Computed values

## alpha-gallium mononitride, Hᵢ-V(Ga) complex, charge +1, spin 3/2, about Cs symmetry, nucleus: Ga with 4 N at 1.93 to 1.95 Å, 1.95 Å from the atom with the most spin, mean of 2 alike
DD-PBE0 on HSE06 geometries results
remark: a state with opposed spins is lower; the ground state is unsure
nuclear quadrupole coupling constant (NQCC) of gallium-69: 12.0 MHz
∫(ρ↑ − ρ↓) dV over the atom's Voronoi cell: -0.002 electrons